| formula | space group | system | theory | result |
|---|---|---|---|---|
| SiC | P3m1 | beryllium at the silicon position (site 1 of 5), 20% Be-doped | LAK | reflectance at 589 nm 29.73 %; refractive index at 589 nm 1.329; extinction coefficient at 589 nm 1.463; refractive index at 193 nm 3.249; extinction coefficient at 193 nm 0.626 |
| Ir3CuAl4 | P4/mmm | neutral iridium vacancy (site 2 of 2), 32-atom host supercell | hybrid DFT (HSE06) | density of states within about 0.4 eV of the Fermi level 0.173 states/eV per atom |